Computed values

Cd4HgZnSe6 (space group P3m1); MACE-MPA-0 (machine-learned potential); lowest ω_opt(Γ) (< 0 if imaginary) 18.82 cm-1
tetragonal Pd5Pt (space group P4/mmm); DFT (PBEsol); lowest ω_opt(Γ) (< 0 if imaginary) 66.06 cm-1
monoclinic GaIn2N4Sc (space group Cm), biaxially strained by +2% in the (100) plane; DFT (r2SCAN); lowest ω_opt(Γ) (< 0 if imaginary) 25.73 cm-1
tetragonal ordered AlP0.75As0.25 (space group I-42m), +2.4% uniaxial strain parallel to [001]; DFT (PBEsol); lowest ω_opt(Γ) (< 0 if imaginary) 120.7 cm-1; mean κ_lat (T = 300 K) 39.25 W/m-K; basal-plane (⊥ c) lattice thermal conductivity at T = 300 K 39.70 W/m-K; κL,c(300 K) 38.36 W/m-K; directionally averaged lattice thermal conductivity at 300 K without isotope scattering 39.25 W/m-K
orthorhombic AlFe (space group Imma); hybrid DFT (HSE06) (remark: doubtful: it relaxed to a cell whose proportions differ from the given one's by over 8%); lowest ω_opt(Γ) (< 0 if imaginary) 165.9 cm-1
Mg2Zn2S3Te (space group Amm2), at 4 GPa; DFT (r2SCAN); lowest ω_opt(Γ) (< 0 if imaginary) 46.24 cm-1; mean high-frequency relative permittivity 5.102; directionally averaged long-wavelength refractive index 2.259
orthorhombic BiInPb2S5 (space group Cmc21); DFT (PBEsol); lowest ω_opt(Γ) (< 0 if imaginary) 26.46 cm-1; mean high-frequency relative permittivity 13.26; directionally averaged long-wavelength refractive index 3.642
orthorhombic As2Ga4InSb3 (space group Imm2), biaxially strained by +2% in the (001) plane; DFT (r2SCAN); lowest ω_opt(Γ) (< 0 if imaginary) 46.06 cm-1
trigonal SSeTe2Zr2 (space group P3m1), -1% uniaxial strain parallel to [11-20]; r2SCAN+D3(BJ); lowest ω_opt(Γ) (< 0 if imaginary) 23.73 cm-1
NaLi2P (space group Fm-3m); PET-OMat-S (machine-learned potential); lowest ω_opt(Γ) (< 0 if imaginary) 180.7 cm-1
cubic K3S4Ta (space group I-43m); DFT (r2SCAN); lowest ω_opt(Γ) (< 0 if imaginary) 51.38 cm-1; mean high-frequency relative permittivity 3.554; directionally averaged long-wavelength refractive index 1.885; ne − no 0.000
Ru2Pt3 (space group R-3m), +1.6% biaxial strain in the (0001) plane; PET-OMat-S (machine-learned potential); lowest ω_opt(Γ) (< 0 if imaginary) 54.09 cm-1